Simulation summary

cubic BaPb3Se4 (Pm-3m, cubic)
functional: WC
remark: doubtful: it includes the strain energy of another functional's geometry
energy of mixing from BaSe and PbSe in the Fm-3m structure: 22.53 meV/atom

tetragonal BaPbSe2 (P4/mmm, tetragonal)
functional: WC
remark: doubtful: it includes the strain energy of another functional's geometry
energy of mixing from BaSe and PbSe in the Fm-3m structure: 29.36 meV/atom